Calculated properties

| crystal | space group | case | method | remark | result | expt. |
|---|---|---|---|---|---|---|
| Sr$_{2}$ZrO$_{4}$ | Pbam | - | SevenNet-l3i5 (machine-learned potential) | - | formation energy -3.07 eV atom⁻¹ | - |
| MgAl$_{2}$ | Cmcm | (100) surface plane, 8.3 Å film | GGA-PBEsol | - | vacuum work function 4.09 eV | - |
| manganite (HMnO$_{2}$) | - | N replacing O (3-fold site), 1 in 16 | DFT-LDA | - | net spin magnetisation per cell 1 μ_B; highest spin magnetic moment among all atomic sites 3.797 μ_B | - |
| MoSSe | P$\bar{6}$m2 | Fe replacing Mo (next to 6 Se), 1 in 8 | HSE03 | - | net spin magnetisation per cell 2 μ_B; highest spin magnetic moment among all atomic sites 3.061 μ_B | - |
| InGaAs2 | Cm | - | MACE-MPA-0 (machine-learned potential) | - | atomic volume 26.8 Å³ per atom | - |
| Ag2InGaS4 | I-4 | neutral Ag vacancy (site 2 of 2), 32-atom cell | revPBE | doubtful | net spin magnetisation per cell 0.029 μ_B; highest spin magnetic moment among all atomic sites 0.002 μ_B | - |
| WZ InAs | - | (10$\bar{1}$0) surface plane, 3.7 Å film | PBE+D3(BJ) | doubtful: it includes the strain energy of another functional's geometry | E$_{surf}$ 0.51 J/m^2 | InAs (F-43m): surface energy = 0.43 J/m² (single crystal, (110) face, indentation) |
| Ga$_{5}$P$_{4}$As | Cm | neutral P vacancy (site 4 of 4), 30-atom cell, from the pure elements | PET-MAD-S 1.6 (machine-learned potential) | - | formation energy 3.64 eV | - |
| Si4Ge3C | P-43m | - | GGA-PBE | - | N(E) within ~0.4 eV of E$_{F}$ 0.097 states/eV per atom; ΔE$_{mix}$ vs. F$\bar{4}$3m SiC and F$\bar{4}$3m SiGe 268.1 meV per atom | - |
| triclinic GeO$_{7}$ScSiY | P1, no. 1 | - | GGA-PBE | - | calculated E$_{g}$ 4.51 eV | - |
| B2 RuAl | Pm$\bar{3}$m | (110) surface plane, 10.6 Å film | GGA-PBEsol | doubtful: it includes the strain energy of another functional's geometry | E$_{surf}$ 2.53 J/m^2 | - |
| In2O3 | Pbcn | (010) surface, 11.2 Å film | GGA-PBE | - | E$_{vac}$ − E$_{CBM}$ 6.08 eV | In2O3 (Ia-3): electron affinity = 4.5 eV |
| alpha-NiS | P6$_{3}$/mmc | (11$\bar{2}$0) surface plane, 3.4 Å film | GGA-PBEsol | - | E$_{surf}$ 0.29 J/m^2 | - |
| Ga$_{2}$AlAs$_{3}$ | Imm2 | (010) surface plane, 6.1 Å film | BLYP+D3(BJ) | - | E$_{vac}$ − E$_{CBM}$ 4.41 eV | - |
| AuCuSn$_{2}$ | P$\bar{3}$m1 | - | GGA-PBEsol | - | elastic stiffness constant C$_{33}$ 175.2 GPa; elastic stiffness constant C$_{44}$ 43.57 GPa | - |
| FeAl | Pm-3m | (110) surface, 10.1 Å film | GGA-PBEsol | - | vacuum work function 4.66 eV | - |
| In$_{3}$PSb$_{2}$ | P3m1 | Pb replacing In (next to 4 Sb), 1 in 12 | r²SCAN | - | substitutional energy 1.07 eV | - |
| NiCu$_{2}$ | Fmmm | - | GGA-PBE | - | N(E) within ~0.4 eV of E$_{F}$ 0.717 states/eV per atom | - |
| Heusler Co$_{2}$MnSi | - | (110) surface plane, 5.8 Å film | GGA-PBE | doubtful: it includes the strain energy of another functional's geometry | E$_{surf}$ 2.31 J/m^2 | - |
| YScAl$_{4}$N$_{6}$ | Cm | neutral Al vacancy (site 2 of 2), 36-atom cell | GGA-PBEsol | - | average outward relaxation of the first-neighbor shell around the defect 0.270 Å; largest displacement of a host atom 0.325 Å | - |
| MoNbSe4 | P-6m2 | neutral Se vacancy (next to 3 Mo), 24-atom cell | rev-vdW-DF2 | - | N(E) within ~0.4 eV of E$_{F}$ 0.520 states/eV per atom | - |
| CdHgS$_{2}$ | P3m1 | (11$\bar{2}$0) surface plane, 8.4 Å film | HSE06@PBE | - | E$_{vac}$ − E$_{VBM}$ 6.58 eV | - |
| Sn2GeSe6 | C2/m | sheet, 2 layers | PBE+D3 | - | E$_{vac}$ − E$_{VBM}$ 5.77 eV | - |
| Sc$_{2}$Pb$_{4}$NbBiO$_{12}$ | Pmm2 | - | SevenNet-0 (machine-learned potential) | - | max. Γ phonon freq. (computed cell) 748.6 cm-1 | - |